According to RPBE//rev-vdW-DF2, the elementary step CH3C(C)CH* + * → CH3C(C)C* + H* on Ru(10-15) has an energy barrier for the surface reaction from the adsorbed initial state of 1.33 eV. According to rev-vdW-DF2, (CH3)3CNH2(ads) → CH3C(CH2)(CH3)NH2(ads) + H(ads) on Mo(110) at a PF3 precoverage of 3.6 nm⁻² (surface cell area 1.12 nm²) (remark: this method missed its lab check on clean surfaces' barriers) has an energy barrier for the surface reaction from the adsorbed initial state of 0.60 eV and a ΔEa,app (covered − clean), with gas-phase reference states of -0.42 eV.